First-principles data

Crystal  Symmetry  System  Method  Remark  Formation energy E_f [eV]
CaMgSb₂  Pmmn, no. 59  neutral Sb-on-Mg antisite (Sb_Mg), 32 atoms per supercell, pure elements as reference  PBEsol  -  1.88
Sc₂RhGa₈  Cmmm, no. 65  neutral Ga vacancy defect (v_Ga) (site 3 of 3), 33 atoms per supercell, pure elements as reference  HSE06  doubtful: it includes the strain energy of another functional's geometry  1.36
BaSrSiO₄  P2₁/m, no. 11  neutral Sr vacancy defect (v_Sr), 28 atoms per supercell, pure elements as reference  N12  doubtful: it includes the strain energy of another functional's geometry  7.97
Zr₄CoAg  P4/mmm, no. 123  neutral native Co interstitial (Coᵢ), 24 atoms per supercell, pure elements as reference  r²SCAN  -  1.40
BaSrPdAg  F4̄3m, no. 216  neutral Ba vacancy defect (v_Ba), 32 atoms per supercell, pure elements as reference  PET-OMAD-S (machine-learned potential)  -  1.93
MnPd₁₄Ga  P4/mmm, no. 123  neutral Mn-on-Pd antisite (Mn_Pd) (site 3 of 5), 32 atoms per supercell, pure elements as reference  r²SCAN  -  -1.30
WRh₇  Fm3̄m, no. 225  neutral B interstitial (Bᵢ), Rh-rich environment, 32 atoms per supercell  r2SCAN+rVV10  doubtful: it includes the strain energy of another functional's geometry  0.03
Cs2WClBr5  I4mm  neutral W-on-Br antisite (site 1 of 2), 36-atom cell, from the pure elements  rev-vdW-DF2  doubtful: it includes the strain energy of another functional's geometry  7.29
NiAg8  I4/mmm  neutral H interstitial, 27-atom cell, from the pure elements  PET-OMat-S (machine-learned potential)  -  0.15
BiCrF₆  R3̄, no. 148  neutral native Cr interstitial (Crᵢ), 32 atoms per supercell, pure elements as reference  AM05  doubtful: it includes the strain energy of another functional's geometry  2.73
Zr2IrCo  R-3m  neutral Co-on-Zr antisite, 32-atom cell, from the pure elements  GAM  doubtful: it includes the strain energy of another functional's geometry  1.91
Pb2CdS3  Immm  neutral Pb vacancy, 30-atom cell, from the pure elements  r²SCAN  -  2.34